First-principles data

We ran HSE06+D3(BJ)//r2SCAN+rVV10 on adsorbed Re cluster of size n = 4 on an isolated MoS₂ monolayer with a 1/16 fraction of S vacancies in its top S plane (best structure from the search, no reaction with the substrate) (remark: the same calculation in r2SCAN+rVV10 missed its lab check; rests on an intact structure that is metastable against reacting with the surface) and found that its binding energy per atom against free atoms (positive if bound) is 4.96 eV.
When a tungsten interstitial defect (Wᵢ) in zinc-blende gallium(III) arsenide (charge +1, spin 1/2, about C3v symmetry, nucleus: Ga with 4 As at 2.40 to 2.59 Å and 1 W at 2.58 Å, 2.58 Å from the atom with the most spin, mean of 3 alike) is calculated with r2SCAN on HSE06 geometries, the net spin on the atom (in its Voronoi cell) is 0.005 electrons.
We ran HSE06 on a carbon–titanium defect pair (C_N–Ti_Al) in wurtzite aluminum nitride (charge +1, spin 1/2, about C3v symmetry, nucleus: Al with 3 N at 1.87 to 1.89 Å and 1 C at 1.98 Å, 1.98 Å from the atom with the most spin, mean of 3 alike) (remark: the isotropic part lacks core polarization) and found that its principal ²⁷Al hyperfine value (smallest in size) is -15.9 MHz, its principal ²⁷Al hyperfine value (middle in size) is -21.9 MHz and its principal ²⁷Al hyperfine value (largest in size) is -22.9 MHz.
When Ta on Si's site in HfSiO4 (I41/amd) is calculated with r2SCAN with HSE06 band edges (remark: spin-orbit coupling matters here, and is left out; less sure for a partly filled d or f shell; the host's gap may be too narrow; this method missed its lab check), the transition level above valence band (+1/0) is 5.20 eV, the transition level below conduction band (+1/0) is 2.05 eV, the transition level above valence band (0/-2) is 6.26 eV and the transition level below conduction band (0/-2) is 0.98 eV.
We ran optB86b-vdW on a bilayer of GaSe-type GaInSe2 (Se-Ga-In-Se from the bottom) on ZrSe2 sliding from AbC AbbA to AbC BccB stacking (stacking order: bottom → top, anions: uppercase, in-plane lattices: strained to match) (remark: not checked against measurements; sensitive to the choice of valence shells) and found that its interlayer binding energy (in AbC AbbA stacking) is 21.00 meV/Å², its sliding barrier (out of AbC AbbA stacking) is 29.72 meV per unit cell, its sliding barrier per area (out of AbC AbbA stacking) is 2.344 meV/Å², its sliding barrier (out of AbC BccB stacking) is 6.44 meV per unit cell and its peak interlayer shear stress (out of AbC AbbA stacking) is 454 MPa.
We ran PBEsol on r2SCAN geometries on Na migration by the vacancy mechanism in Ti2AlC (P63/mmc) (on Al's site, paired with a vacancy of Al) (remark: not checked against measurements; a structure wasn't relaxed in its final electronic state) and found that its solute-vacancy binding energy (positive if they attract) is 0.11 eV.
We ran HSE06 ΔSCF on an O atom (bonded to 2 Si at 1.69 to 1.73 Å and 1 Al at 1.92 Å; 5.0 Å from the defect's centre; 2.6 Å into the amorphous SiO2 from the interface) at an O vacancy (charge +2; 0.5 Å into the amorphous Al2O3 from the interface) in a stack of a-Al₂O₃/a-SiO₂ stack (remark: atoms' shifts narrowly missed their lab check; one small model of the interface; includes a wider rearrangement of the stack) and found that its core-level O 1s binding-energy shift (relative to the same atom without the defect) is 2.33 eV.
When the reaction Ta-N + NH3 → Ta-NH2 + H-N of one molecule with one Ta-N bond in amorphous Ta3N5 (at the bond with the lowest transition state found) is calculated with PBE0-D3(BJ) on r2SCAN+rVV10 geometries (remark: barely checked against measurements; a learned potential made the glass; probably about 0.2 eV too low, to judge by coupled cluster on molecules; the search is unsure in glasses with a metal; the molecule may have easier ways to react; the attacked bond doesn't fully break; includes the molecule's move from another atom, where it may react more easily), the activation barrier (from the molecule's lowest state beside the bond) is 0.57 eV.
When Al(CH₃)ClI adsorbed on Al/Cu-terminated θ-CuAl₂(101) is calculated with rev-vdW-DF2, the zero-point energy change on adsorption is 0 eV, the net Bader charge on the adsorbate is -0.26 e, the work function change on adsorption (one adsorbate per 1.41 nm²) is 0.03 eV and the highest harmonic wavenumber of the adsorbate is 3015 cm-1.
When a gallium–yttrium defect pair (Ga_Al–Y_Al) in α-aluminum oxide (#167) (charge +1, spin 1/2, about C1 symmetry, nucleus: Al with 6 O at 1.83 to 1.95 Å, 1.93 Å from the atom with the most spin) is calculated with HSE06, the quadrupole coupling eQVzz/h of ²⁷Al is 3.32 MHz, the field-gradient asymmetry η is 0.77, the net spin on the atom (in its Voronoi cell) is -0.004 electrons, the net s spin on the atom (in its PAW sphere) is -0.002 electrons and the net p spin on the atom (in its PAW sphere) is -0.003 electrons.
We ran r2SCAN molecular dynamics on one impact of a neutral 35 eV Ar atom on Mo(110), with half a layer of O in threefold hollows (2×1) (incident along the normal, aimed at a point 0.1 Å from the highest Mo atom, on a line that passes 1.77 Å from O 1.1 Å above the top and 1.78 Å from O 1.1 Å above the top, slab at 0 K) (remark: one trajectory, not a mean) and found that its greatest depth of the Ar (below the host's highest atom, negative above it) is -1.34 Å, its closest approach of the projectile to any Mo atom is 1.48 Å, its closest approach of the projectile to any O atom is 2.00 Å, its greatest recoil energy of any of the slab's Mo atoms is 18.48 eV and its greatest recoil energy of any of the slab's O atoms is 1.15 eV.
When ferroelectric orthorhombic (Pca2_1) Hf₀.₅Zr₀.₅O₂(001) sandwiched between short-circuited Si-terminated CoSi₂(001) electrodes (8 cation planes thick, ordered alloy, fluorite-type CoSi2 strained to fit the film, abrupt single-domain model, polarization counted from cubic fluorite, with 1 O added for each outermost cation at its top interface, polarized away from the top interface) is calculated with PBEsol on r2SCAN+rVV10 geometries (remark: not checked against measurements; the electrode is strained by up to 5.1%), the shift of the top interface's electron barrier from the stoichiometric interface's is -0.11 eV.
We ran harmonic transition-state theory on rev-vdW-DF2 on the reaction CH3OH* → CH3* + OH* on Al-terminated D023-ZrAl3(110) (remark: this method missed its lab check on barriers; a lower path, on which other bonds change too, may exist) and found that its log10 of the forward rate constant in s⁻¹ (200 °C) is 0.7, its log10 of the forward rate constant in s⁻¹ (300 °C) is 2.9, its log10 of the forward rate constant in s⁻¹ (400 °C) is 4.4, its log10 of the backward rate constant in s⁻¹ (300 °C, per site at unit coverages) is -13.8 and its log10 of the reaction probability per collision from the gas (300 °C) is -6.8.
We ran r²SCAN on an In atom (bonded to 5 O; 3.35 Å from the defect) at an O vacancy with one H 2.4 Å away (charge -1; as H on metal; the missing O was bonded to 1 In and 2 Zn; the metals nearest to the vacant site are Zn at 1.5 Å, Zn at 1.6 Å, In at 2.4 Å, Zn at 2.8 Å and Zn at 2.9 Å) in a-In–Ga–Zn–O with cation ratio In:Ga:Zn = 5:1:6 (remark: not checked against measurements; a learned potential made the glass; it may ionize in a larger cell; metals trap two of the electrons, and in HSE06 such forms are almost never as stable as charge +1; without the cell's charged background, about 0.2 eV higher per unit of positive charge; with the core hole its sign may differ) and found that its initial-state In 1s binding-energy shift (relative to its element's mean in the defect-free film) is -0.18 eV and its initial-state In 1s binding-energy shift (relative to the same atom without the defect) is 0.17 eV.
We ran r2SCAN with a full core hole on an O atom (neighbours In at 2.04 Å (which has 5 O), In at 2.12 Å (6 O), In at 2.30 Å (6 O), In at 2.42 Å (6 O)) in amorphous In-Zn oxide (In:Zn = 2:1) (defect-free, quenched sample 2, 1 eV broadening, energy scale calibrated to ZnO's measured peak) (remark: not checked against measurements; a learned potential made the glass) and found that its peak cross-section of the O K-edge absorption (1st of 3 peaks) is 0.86 Mb, its peak cross-section of the O K-edge absorption (2nd of 3 peaks) is 0.65 Mb and its peak cross-section of the O K-edge absorption (3rd of 3 peaks) is 0.85 Mb.
We ran HSE06 ΔSCF on an Al atom (bonded to 5 O at 1.78 to 1.96 Å; bonded to the added O; 1.7 Å into the amorphous Al2O3 from the interface at the Ga face (0001) of Al0.25Ga0.75N) at a Ga dangling bond (backed by three N) with added OH (charge 0; 0.3 Å into the amorphous Al2O3 from the interface at the Ga face (0001) of Al0.25Ga0.75N) in a stack of Al2O3 on Al0.25Ga0.75N(0001) (remark: atoms' shifts narrowly missed their lab check; one small model of the interface; the glass has partly ordered; the frozen core made Al's shifts 12% off in test molecules; includes this model's interface dipole) and found that its core-level Al 2p binding-energy shift (relative to the mean line inside the Al0.25Ga0.75N without the defect) is 1.12 eV.